{"formula": "β-ZrSi", "sg": "Cmcm", "case": "structure optimized with r2SCAN, axes chosen so that b > a > c", "xc": "LAK", "product of bulk resistivity and electron mean free path for current along a, with constant mean free path [×10⁻¹⁶ Ω m²]": 26.1, "ρλ along the b axis at constant λ [×10⁻¹⁶ Ω m²]": 23.8, "ρ₀λ product along c (constant mean free path approximation) [×10⁻¹⁶ Ω m²]": 20.8, "ρλ (constant λ, from direction-averaged σ) [×10⁻¹⁶ Ω m²]": 23.4}